Calculated properties

DD-r2SCANH with spin-orbit coupling gives Na$_2$PbI$_4$ (I4/mmm, No. 139) a computed electronic band gap of 2.10 eV.